Compound, Symmetry, System, Method, Remark, Result
Cu₂PS₄, No. 121, "(1 0 0)-oriented surface, 13.3 Å thick film", HSE06 hybrid DFT, -, calculated VBM–CBM gap 0.00 eV
RuNiCu₂, No. 160, "(112̄0)-oriented surface, 3.9 Å thick film", HSE06 hybrid DFT, -, spin polarization near E_F -12.55 %; maximum local spin moment 1.548 Bohr magnetons
HgZn2S3, P21, "Ag substituting for Hg, 1 in 4", PET-OMAD-S+D3(BJ) (machine-learned potential), -, substitution energy 0.83 eV
Au₂Ag₄InSn₃, No. 38, -, DFT-LDA, doubtful: it includes the strain energy of another functional's geometry, formation energy per atom 0.01 eV atom⁻¹